At the BEEF-vdW level, monoclinic GaZnZr (C2/m, no. 12) (using the ZrAuGa cell parameters) shows a computed band gap of 0.00 eV.
According to PBE0, orthorhombic ZnHg2PbTe4 (Pmm2, no. 25) has a computed band gap of 1.35 eV.
At the HSE06 hybrid DFT level, tetragonal Al2PbS4 (I422, no. 97) shows a computed band gap of 3.02 eV.
At the HSE06 hybrid DFT level, hexagonal SnRh3 (P6_3/mmc, no. 194) (using the Ni3Sn cell parameters) shows a computed band gap of 0.00 eV.